Simulation summary

formula, case, theory, WBO(Ta–Cl)
aqueous [TaCl6]⁻, "octahedral, singlet", ωB97M-V/SMD//B3LYP-D4 with no outer waters, 0.83